Simulation summary

Within OFR2, Hf2CSb in P63/mmc is found to have a formation energy from the elements of -0.86 eV atom⁻¹.
ordered Al0.5In0.25Ga0.25As0.25Sb0.75 in Amm2 was studied in AM05, where its formation energy from the elements equals -0.10 eV atom⁻¹.
SrZnAl2O5 in C2 was studied in RPA@r2SCAN, where its formation energy from the elements equals -2.82 eV atom⁻¹.
NbNiSi in P4/nmm was studied in LDA, where its formation energy from the elements equals -0.76 eV atom⁻¹.
In3Al2NSb4 in R3m was studied in PBEsol, where its formation energy from the elements equals 0.04 eV atom⁻¹.
intermetallic VW2 in C2/m was studied in RPA@r2SCAN, where its formation energy from the elements equals -0.09 eV atom⁻¹.
Ga2SbSe4 in I4/m was studied in PBEsol, where its formation energy from the elements equals -0.35 eV atom⁻¹.
ordered Hf0.5Zr0.5N in R-3m was studied in RPA@r2SCAN, where its formation energy from the elements equals -1.82 eV atom⁻¹.
Within r2SCAN, MnPt5 in P4/mmm (remark: not the ground state) is found to have a formation energy from the elements of -0.25 eV atom⁻¹.
Within PBEsol, Sc2O2Te in P-3m1 is found to have a formation energy from the elements of -2.78 eV atom⁻¹.
Within MACE-MPA-0 (machine-learned potential), YCuZnAl2 in I4mm is found to have a formation energy from the elements of -0.44 eV atom⁻¹.
Within r2SCAN, YNiAl2 in Cmcm is found to have a formation energy from the elements of -0.69 eV atom⁻¹.
Within HSE06, tin cadmium zinc oxide (Sn3CdZn2O6) in P3m1 (remark: doubtful: it includes the strain energy of another functional's geometry) is found to have a formation energy from the elements of -1.02 eV atom⁻¹.
Y2GeC in R-3m was studied in r2SCAN, where its formation energy from the elements equals -0.63 eV atom⁻¹.
HgAs2 in P-3m1 was studied in RPA@r2SCAN (remark: doubtful: it includes the strain energy of another functional's geometry), where its formation energy from the elements equals 0.11 eV atom⁻¹.
intermetallic NbPt in Amm2 was studied in r2SCAN, where its formation energy from the elements equals -0.54 eV atom⁻¹.
Within PBEsol, ordered PbS0.25Se0.5Te0.25 in R3m is found to have a formation energy from the elements of -0.27 eV atom⁻¹.
intermetallic TaNb2Au6Ga3 in Cmmm was studied in r2SCAN, where its formation energy from the elements equals -0.10 eV atom⁻¹.
tantalum titanium nitride (TaTi2N3) in R32 was studied in r2SCAN, where its formation energy from the elements equals -1.48 eV atom⁻¹.
TiNbZn in Imm2 was studied in r2SCAN+SOC (remark: doubtful: it includes the strain energy of another functional's geometry), where its formation energy from the elements equals -0.08 eV atom⁻¹.
B2 VRu was studied in rSCAN, where its formation energy from the elements equals -0.28 eV atom⁻¹.
intermetallic Rh2Ni3 in I4/mmm was studied in HSE06 (remark: doubtful: the cell isn't fully relaxed), where its formation energy from the elements equals -0.08 eV atom⁻¹.
Within r2SCAN-L, intermetallic Ir2CuNiAl4 in C222 is found to have a formation energy from the elements of -0.71 eV atom⁻¹.
Within HSE06, silver copper indium selenide (AgCuIn2Se4) in I-4 is found to have a formation energy from the elements of -0.57 eV atom⁻¹.
Within PBEsol, intermetallic NbZn2Ga in P4/mmm is found to have a formation energy from the elements of -0.29 eV atom⁻¹.
Within HSE06, MgCdPt2In2 in P-4m2 is found to have a formation energy from the elements of -0.58 eV atom⁻¹.
intermetallic NbRuIrCo in Pmmm was studied in HSE06, where its formation energy from the elements equals -0.25 eV atom⁻¹.
Within HSE06, intermetallic Sc2RhPt in P4/mmm is found to have a formation energy from the elements of -1.32 eV atom⁻¹.
ordered In0.25Al0.75P0.75As0.25 in P3m1 was studied in r2SCAN+D3(BJ), where its formation energy from the elements equals -0.59 eV atom⁻¹.
ordered Cd0.25Hg0.25Zn0.5Se in R3m was studied in SevenNet-0 (machine-learned potential), where its formation energy from the elements equals -0.55 eV atom⁻¹.
Sr2InO4 in I4/mmm was studied in r2SCAN, where its formation energy from the elements equals -2.26 eV atom⁻¹.
Within r2SCAN, intermetallic TiW2 in P-3m1 is found to have a formation energy from the elements of -0.06 eV atom⁻¹.